Simulation summary

Q: What does transition-state theory on optB88-vdW//r2SCAN+rVV10 (no better than guessing on published processes) give for the initial uptake of bis(ethylcyclopentadienyl)ruthenium after the inhibitor pyridine (100 Pa; a full layer wherever it stays) on TiN(100) (bare) vs. a-Si3N4 (NH2: 4.3 nm⁻², NH: 4.3 nm⁻²) (precursor at 10 Pa) (remark: r2SCAN+rVV10 missed its lab check on sticking probabilities; first steps on ideal surfaces, not a film's selectivity; one patch of a glass that a learned potential made; the slab has a lower form; this approach missed its lab check on selectivity; uptake on Si3N4 is rough; uptake on TiN(100) may be too low)?
A: The log₁₀(r(TiN(100))/r(Si3N4)), T = 150 °C is -74.6, the log₁₀(r(TiN(100))/r(Si3N4)), T = 250 °C is -60.3 and the log₁₀(r(TiN(100))/r(Si3N4)), T = 350 °C is -50.5.